Compound; Space group; Case; Theory; Remark; Result; lab value
ThSiO₄ (thorium silicate); -; (110) thin film, ~13 Å thick, outermost O replaced by Se; GGA-PBEsol; -; ionization energy 5.47 eV; -
KI (potassium iodide); No. 225; -; GGA-PBE; -; lattice constant a 7.187 Å; a = 7.049 Å (rock-salt)
Mg₅S₄Te; No. 119; -; SevenNet-l3i5+D3(BJ) (machine-learned potential); -; formation energy -1.34 eV/atom; -
MoWTe₄; -; P at the Te position (PTe) (site 2 of 4) in a sheet, x_P = 4.17%; optB88-vdW; -; density of states within about 0.4 eV of the Fermi level 0.255 states/eV per atom; -
SnSSe; No. 8; two-dimensional structure, thickness 1 layer; PBE+D3(BJ); doubtful; electron affinity 5.12 eV; -
Al₃CuNi₂(010) surface; No. 65; 6.1 Å slab; EAM (force field); -; surface energy 1.28 J/m2; -
BiSb₃S₂Te₄(010) surface; No. 8; 6.3 Å slab; GGA-PBE; -; "mean distance to the nearest neighbour 2.705 Å; distance between the film's outermost nuclei 5.155 Å; shortest distance between two atoms 2.420 Å"; -
BiSnSbTe₄; No. 160; two-dimensional structure, 2L; HSE; doubtful; electron affinity 4.36 eV; -